Simulation summary

With ωB97M-V/SMD//B3LYP-D4, we obtain for the intermediate in the aqueous oxidation of the Ge-Ge bond of Ge(OH)F2-GeH3 (a cluster model of germanium) by HO2⁻ (3 further explicit waters, etchant at 1 mol/L, multistep oxidation; at this point: with the bond broken and nothing in its place) an IAO charge on the central Ge atom of 0.93 e and an IAO charge on the leaving Ge of 0.82 e.
With ωB97M-V/SMD//B3LYP-D4, we obtain for the second transition state in the aqueous cleavage of the Ge-Ge bond of Ge(OH)2-Ge on an edge of a ten-atom cage cut from germanium and capped with H, as on a (100) face (a cluster model of germanium) by water (3 further explicit waters, in pure water, direct path with no adduct; at this point: H transfer) an IAO charge on the central Ge atom of 1.33 e and an IAO charge on the leaving Ge of -0.24 e.
Calculations on the second intermediate in the aqueous cleavage of the Ge-Ge bond of Ge(OH)3-GeH3 (a cluster model of germanium) by water (helped by NH3) (3 further explicit waters, etchant at 1 mol/L, associative path; at this point: with the bond broken and a new group on the center) with ωB97M-V/SMD//B3LYP-D4 yield an IAO charge on the central Ge atom of 1.78 e and an IAO charge on the leaving Ge of -0.38 e.